DFT results

clean TiN (100) facet, reaction MoF6 → MoF5* + F* at a full inhibitor layer of acetylacetone (enol) (bound by Hacac → C5H7O2* + ½ H2; 3.4 per nm²), less one molecule per cell,, 1.78 nm² cell, gas at 10 Pa by transition-state theory on optB88-vdW//r2SCAN+rVV10 (remark: not checked against measurements; its electronic state is in doubt; other bonds change too; the product can fall back, so it assumes a further step that takes 1 s; with estimated vibrations) => base-10 logarithm of the per-site net rate in s⁻¹ at 250 °C, assuming no competing reactions 2.9, base-10 logarithm of the per-site net rate in s⁻¹ at 400 °C, assuming no competing reactions 2.4, base-10 logarithm of the per-site net rate in s⁻¹ at 550 °C, assuming no competing reactions 2.2